Ba₄SbBr₅(110) surface [C2/m], 14.2 Å slab
functional: DFT-LDA
electron affinity: 2.90 eV

ZnAl2Se4 [I-42m], (101) surface, 14.6 Å film
functional: sX-LDA
electron affinity: 4.12 eV

In2ZrF6 [C2/m], (010) surface, 11.6 Å film
functional: GGA-PBEsol
electron affinity: 3.52 eV

strontium selenite(001) surface [P2₁/m], 18.7 Å slab
functional: TASK
electron affinity: 0.84 eV

K₂CdGeSe₄(100) surface [I4̄2m], 4.0 Å slab
functional: GGA-PBEsol
electron affinity: 3.44 eV

Ca₄InSb (calcium indium antimonide) [P4/mmm], (101) facet, 8.6 Å slab
functional: GGA-PBEsol
electron affinity: 2.39 eV

CsTiSeS2 [P-1], (110) surface, 13.7 Å film
functional: DFT-LDA
electron affinity: 3.91 eV

lithium cyanide(010) surface [Pnma], 9.1 Å slab
functional: HSE12
electron affinity: 1.16 eV

Ca₃TaN₃ (calcium tantalum nitride) [Cmcm], (001) facet, 5.1 Å slab
functional: GGA-PBEsol
electron affinity: 2.14 eV

rubidium iodate(110) surface [Pmn2₁], 10.9 Å slab
functional: DFT-LDA
electron affinity: 2.69 eV

PoHgSe₂ [C2/m], ultrathin sheet, number of layers: 2
functional: r2SCAN+D3(BJ)
electron affinity: 4.07 eV

YWN₃ (yttrium tungsten nitride) [Ama2], (010) facet, 7.2 Å slab
functional: r2SCAN meta-GGA
electron affinity: 2.80 eV

ordered In₀.₄Al₀.₆As(010) surface [Cm], 4.1 Å slab
functional: HISS
electron affinity: 3.41 eV

AgF₂H(112̄0) surface [R3̄m], 3.7 Å slab
functional: revTPSS
electron affinity: 3.63 eV

HgZnS2, (11-20) film, about 8 Å thick (on the ordered crystal's own axes), with Se for the outermost S
functional: MS-B86bl
electron affinity: 4.00 eV

SnPtS₃Se [Cm], ultrathin sheet, 1-layer-thick film
functional: rVV10
remark: doubtful
electron affinity: 4.99 eV